N dangling bond (backed by two Si) with S in place of the N near the interface of SiO2 on Si3N4, distance from interface 1 into the amorphous Si3N4: 4.4 Å | HISS (remark: one site in one model; shallow levels aren't counted) | stable charge state at the a-Si3N4 VBM: 2 e | q(E_F = E_CBM), a-Si3N4: 0.00 e